First-principles data

* LuZrPd2Sb2 (lutetium zirconium palladium antimonide) [P-3m1, no. 164], constrained to the LaZrPd2Sb2 lattice: MACE-MPA-0 (machine-learned potential) minimum optical phonon frequency ω_min at the Γ point (imaginary modes negative) 31.73 1/cm